Computed values

Compound & Symmetry & Functional & Result \\
\hline
Hf$_{3}$CuN & Cmcm & DFT-r2SCAN & interband ε2 (3 eV) 8.7; interband ε2 (5 eV) 7.6 \\
Ta6RhPt5 & Immm & DFT-r2SCAN & unscreened plasma energy of free electrons 6.17 eV; least unscreened plasma energy over polarisations 6.01 eV; lowest plasmon 14.27 eV; plasmonic quality −ε1/ε2 at 633 nm 0.05; sunlight absorbed by an opaque piece 38 %; daylight through a 10 nm film 15 % \\
RbSbCl$_{6}$ & C2/c & DFT-HSE06 & theoretical least direct gap 3.41 eV; theoretical band gap with spin-orbit coupling 3.41 eV; theoretical least direct gap with spin-orbit coupling 3.41 eV \\
Ba$_{3}$PdAs$_{4}$ & Immm & r²SCAN+rVV10 & volume 30.1 Å³/atom \\